Computed values

According to PBEsol, Zr$_3$Ga$_2$ (100) (space group P4/mbm) (7.3 Å thick film) has an E$_{vac}$ − E$_F$ of 3.78 eV.
According to RPBE, Ti$_2$NBr (11$\bar{2}$0) (space group P$\bar{6}$m2) (9.3 Å thick film) has an E$_{vac}$ − E$_F$ of 3.63 eV.
At the PBE level, the (100) surface of orthorhombic PtSi (space group Pnma) (11.2 Å film) shows an E$_{vac}$ − E$_F$ of 4.98 eV. In the lab, PtSi (Pnma) shows a work function of 5.4 eV (300 K).
According to PBEsol, CoPtGeSi (010) (space group Pmc2$_1$) (12.1 Å thick film) has an E$_{vac}$ − E$_F$ of 4.71 eV.